DFT results

Formula & Space group & Theory & Calculated band gap [eV] \\
\hline
rhombohedral Al$_{3}$KCs$_{2}$F$_{12}$ & R-3m, No. 166 & DFT-HSE06 & 9.41 \\